ZnInGeAs3 in Cm, (010) surface / r²SCAN+rVV10 / surface energy γ 0.74 J/m2
Ag₂Pd₁₅Ca₃ in Cmmm, orthorhombic, Bᵢ defect / DFT-r2SCAN / binding energy of an extra boron atom to the host lattice 1.96 eV / ΔV on adding one B atom 7.8 Å^3 / change in total cell magnetisation on addition of one boron atom 0.00 Bohr magnetons
TiH₆C₂P₂O₆ in P6₃, hexagonal / DFT-HSE06 / calculated lowest direct bandgap 5.08 eV
Zr₄Hf₄ThCsN₁₀ in P3̄m1, trigonal / DFT-r2SCAN / modulus of rigidity 115 GPa / tensile modulus 289 GPa
silicon diselenide(0001) in P3̄m1, trigonal / r²SCAN+rVV10 / ionisation energy 5.95 eV
PtAg₇F₄ in P3m1, trigonal, no spin / DFT-r2SCAN / enthalpy of formation -0.75 eV atom⁻¹
Hf₃₁CuN₃₂ in Pm3̄m, cubic, no spin / DFT-r2SCAN / crystal density 13.57 g/cm³ / E_coh 7.36 eV atom⁻¹ / D(EF) 0.284 per eV per atom
Zr₅U₄C₉ in P3̄m1, trigonal / DFT-r2SCAN / B0 177 GPa
NbTaB₂ in Amm2, orthorhombic / DFT-r2SCAN / modulus of rigidity 220 GPa / tensile modulus 525 GPa
Sn₆Ni₆Nb₅ in Cm, monoclinic / DFT-r2SCAN / magnetization M 0.00 μB/atom
PdZn₇Cu₁₆Si₈Te₁₆S₁₆ in P2, monoclinic / r²SCANh / mean atomic volume 21.9 Å3/atom
Hf₃ScCsN₅ in P2/m, monoclinic / r²SCAN+rVV10 / B0 169 GPa
Ga₂BeSiN₄ in Pc, monoclinic / DFT-HSE06 / mean atomic volume 9.7 Å3/atom
Zr15Ag2Hg2Sb in R-3c, (01-18) surface / r²SCAN+rVV10 / work function φ 3.53 eV
Sr12GdBi10Cu12ScS36 in Pm / DFT-r2SCAN / mean atomic volume 22.2 Å3/atom
CoTc₃Th₂Si₄(010) in Ccce, orthorhombic, no spin / DFT-r2SCAN / surface energy γ 1.58 J/m2
Sr₄GeSe₂ in I4̄2d, tetragonal / DFT-r2SCAN / enthalpy of formation -1.55 eV atom⁻¹
CuSbSe in Imm2, orthorhombic / DFT-r2SCAN / magnetization M 0.00 μB/atom
KSc3S5 in Pnma / the study of doping limits (r²SCAN, against HSE06's band edges) / p-type pinning energy relative to the VBM 0.06 eV / n-type doping limit below the conduction band minimum -0.46 eV
HfBa₂O₄ in I4/mmm, tetragonal / r²SCAN+rVV10 / enthalpy of formation -3.49 eV atom⁻¹
Al₃LaTe₆ in P4/ncc, tetragonal / r²SCAN+rVV10 / B0 27 GPa
Rh3Sn4Sb3O20 in Cmm2 / DFT (LDA) / enthalpy of formation -1.64 eV atom⁻¹
VNb₃AgS₈ in R3m, rhombohedral / r²SCAN+rVV10 (remark: the magnetic order is undecided) / magnetization M 0.15 μB/atom
Rh₄Ni₆Ac₅B₁₀C₅(116) in I4/mmm, tetragonal, no spin / DFT-r2SCAN / work function φ 3.28 eV